The (001) surface of rock-salt HfN in Fm-3m (4.5 Å film) was studied in PW91, where its density of electronic states g(E) within roughly 0.2 eV on either side of the Fermi level equals 0.475 states/eV per atom.

Within DFT (PBEsol), the (10-10) surface of ZrTa2C3 in P-3m1 (5.5 Å film) is found to have a density of electronic states g(E) within roughly 0.2 eV on either side of the Fermi level of 0.542 states/eV per atom.

Within DFT (PBEsol), the (001) surface of TaNi2 in I4/mmm (3.9 Å film) is found to have a density of electronic states g(E) within roughly 0.2 eV on either side of the Fermi level of 1.274 states/eV per atom.

A thin (11-20)-oriented layer of Li (approx. thickness 8 Å, Y instead of the outermost Li) was studied in r2SCAN meta-GGA, where its density of electronic states g(E) within roughly 0.2 eV on either side of the Fermi level equals 1.272 states/eV per atom.

Within DFT (PBEsol), the (001) surface of FeSb2 in Pnnm (6.2 Å film) (remark: doubtful) is found to have a density of electronic states g(E) within roughly 0.2 eV on either side of the Fermi level of 0.925 states/eV per atom.

Within DFT (PBEsol), the (100) surface of tetragonal Co2NiCu in I4/mmm (6.9 Å thick layer) is found to have a density of electronic states g(E) within roughly 0.2 eV on either side of the Fermi level of 1.333 states/eV per atom, a DOS spin polarization near E_F of -72.45 % and a largest local spin magnetic moment μ_spin of 1.840 Bohr magnetons.

A 2D sheet of rhombohedral TlGaSeTe in R3m (1 monolayer) was studied in DFT-LDA, where its density of electronic states g(E) within roughly 0.2 eV on either side of the Fermi level equals 0.112 states/eV per atom.

Within vdW-DF-C09, a thin (100)-oriented layer of VO2 (approx. thickness 11 Å, Se instead of the outermost O) is found to have a density of electronic states g(E) within roughly 0.2 eV on either side of the Fermi level of 0.469 states/eV per atom, a DOS spin polarization near E_F of 81.95 % and a largest local spin magnetic moment μ_spin of 1.281 Bohr magnetons.

The (110) surface of Heusler LiAg2Sn (6.9 Å thick layer) was studied in DFT (PBEsol), where its density of electronic states g(E) within roughly 0.2 eV on either side of the Fermi level equals 0.392 states/eV per atom.

Within DFT (PBE), the (110) surface of orthorhombic KHg2 in Imma (4.5 Å thick layer) (remark: doubtful) is found to have a density of electronic states g(E) within roughly 0.2 eV on either side of the Fermi level of 0.573 states/eV per atom.

A thin (0001)-oriented layer of Ir2Ni (approx. thickness: 13 Å, orientation: {111} (parent cubic basis), substitution: Rh for outermost Ir) was studied in DFT (PBE), where its density of electronic states g(E) within roughly 0.2 eV on either side of the Fermi level equals 1.452 states/eV per atom, its DOS spin polarization near E_F equals -21.80 % and its largest local spin magnetic moment μ_spin equals 0.633 Bohr magnetons.

Within DFT (PBE), bcc Ta is found to have a density of electronic states g(E) within roughly 0.2 eV on either side of the Fermi level of 1.304 states/eV per atom and a ⟨v_F⟩ of 6.111 10⁵ m/s.